DFT results

formula	symmetry	system	functional	maximum first-shell bond length around potassium [Å]	ΔV/V0 [%]
K2PtS2	Cmc21	at 3 GPa	DFT-r2SCAN	4.089	-6.615